Cu2Y [Imma, orthorhombic]
functional: DFT (r2SCAN)
net magnetic moment: 0.00 μB per atom

AgGaSnS4 [I-4]
functional: r²SCAN+rVV10
net magnetic moment: 0.00 μB per atom

HfO4Sn2 [P42/mbc, tetragonal]
functional: DFT (r2SCAN)
net magnetic moment: 0.00 μB per atom

phenacite-type lithium molybdate
functional: DFT (r2SCAN)
net magnetic moment: 0.00 μB per atom

Au2SnTh [Fm-3m, cubic]
functional: DFT-PBE
net magnetic moment: 0.00 μB per atom

RhB3S3 [Cm]
functional: DFT (r2SCAN)
net magnetic moment: 0.00 μB per atom

RuAl3 [P42/mnm]
functional: DFT (r2SCAN)
net magnetic moment: 0.00 μB per atom

ITe3 [C2/m, monoclinic]
functional: rev-vdW-DF2
net magnetic moment: 0.00 μB per atom

LuAP perovskite
functional: DFT (r2SCAN)
net magnetic moment: 0.00 μB per atom

TiSe3 (titanium triselenide) [P21/m, monoclinic]
functional: vdW-DF-cx
net magnetic moment: 0.00 μB per atom

LaLiO6Ti2 [Cmcm, orthorhombic]
functional: DFT (r2SCAN)
net magnetic moment: 0.00 μB per atom

Ra2CaF6 [P-3]
functional: DFT (r2SCAN)
net magnetic moment: 0.00 μB per atom

RbI3 (rubidium triiodide) [Pnma, orthorhombic]
functional: r²SCAN+rVV10
net magnetic moment: 0.00 μB per atom

Au2SnU [I4/mmm, tetragonal]
functional: DFT (r2SCAN)
net magnetic moment: 0.00 μB per atom

OsPtSi [Pnma, orthorhombic]
functional: DFT (r2SCAN)
net magnetic moment: 0.00 μB per atom

HgN2O6 [Ccce, orthorhombic]
functional: r²SCAN+rVV10
net magnetic moment: 0.00 μB per atom

BBaKN2 [Cmcm, orthorhombic]
functional: DFT (r2SCAN)
net magnetic moment: 0.00 μB per atom

ClSY [R-3m, rhombohedral]
functional: DFT (r2SCAN)
net magnetic moment: 0.00 μB per atom

KGaF4 [P21/m]
functional: r²SCAN+rVV10
net magnetic moment: 0.00 μB per atom

defect chalcopyrite cadmium thiogallate
functional: r²SCAN+rVV10
net magnetic moment: 0.00 μB per atom

IrPd2Zn3 [Cmmm, orthorhombic]
functional: DFT (r2SCAN)
net magnetic moment: 0.00 μB per atom

Cl6NbRb [C2/c, monoclinic]
functional: DFT (r2SCAN)
net magnetic moment: 0.00 μB per atom

MgNO2Ta [P21/m, monoclinic]
functional: r²SCAN+rVV10
net magnetic moment: 0.00 μB per atom

BSe [R3m]
functional: r²SCAN+rVV10
net magnetic moment: 0.00 μB per atom

hexagonal Na3Sb [P63/mmc]
functional: r²SCAN+rVV10
net magnetic moment: 0.00 μB per atom

NaO4Pt3 [Pm-3n, cubic]
functional: r²SCAN+rVV10
net magnetic moment: 0.00 μB per atom

Ga4Rh3 [R-3m, rhombohedral]
functional: DFT (r2SCAN)
net magnetic moment: 0.00 μB per atom

B2Ir2Na [I4/mmm, tetragonal]
functional: DFT (r2SCAN)
net magnetic moment: 0.00 μB per atom

AuBa2Pd [Pmmn, orthorhombic]
functional: DFT (r2SCAN)
net magnetic moment: 0.00 μB per atom

B4O5S [P1, triclinic]
functional: r²SCAN+D4
net magnetic moment: 0.00 μB per atom

ordered Cd0.5Zn0.5Se0.5S0.5 [P3m1, trigonal]
functional: r²SCAN+rVV10
net magnetic moment: 0.00 μB per atom

FeSi-type SbZr
functional: DFT (r2SCAN)
net magnetic moment: 0.00 μB per atom